* monoclinic HfO2 (P21/c), Mn on Hf's site, charge 0, spin 3/2, about C1 symmetry, nucleus: Hf with 7 O at 2.05 to 2.27 Å, 3.29 Å from the atom with the most spin: HSE spin density integrated over the atom's Voronoi cell 0.004 electrons, integrated d spin density inside the atomic PAW sphere 0.003 electrons
* amorphous 5:1:3 indium-gallium-zinc oxide, O atom (bonded to 1 In and 2 Ga; 3.40 Å from the defect) at interstitial H (charge -1; as a hydroxyl; nearest metals Zn at 2.5 Å, Zn at 2.6 Å, Zn at 2.6 Å, In at 2.9 Å and In at 2.9 Å): LAK on r²SCAN geometries (remark: such values missed their lab check; a learned potential made the glass; metals trap two of the electrons, and in HSE06 such forms are almost never as stable as charge +1; includes a lasting rearrangement of the glass) nuclear quadrupole coupling constant C_Q of ¹⁷O 4.66 MHz